Q: What does r²SCAN give for a near-interface oxygen vacancy with H and F added to it in the a-SiO2/a-InGaZnO4 stack (model 2) (1.7 Å into the amorphous SiO2 from interface 1) (remark: one site in one model; the defect moves or rebonds away from this site; the same calculation in HSE06 missed its lab check)?
A: The ε(+2/0) − E_VBM, a-InGaZnO4 is 0.80 eV.

Q: What does r²SCAN give for interstitial-type H defect near the boundary of non-crystalline Al2O3 on non-crystalline InGaZnO4 (1.7 Å into the amorphous InGaZnO4 from interface 2, bonded to 1 O at charge +1, bonded to 1 In at charge -1) (remark: one site in one model; one charge is only metastable; the glass itself may hold the carrier; the same calculation in HSE06 missed its lab check)?
A: The ε(+1/-1) − E_VBM, a-InGaZnO4 is 2.38 eV.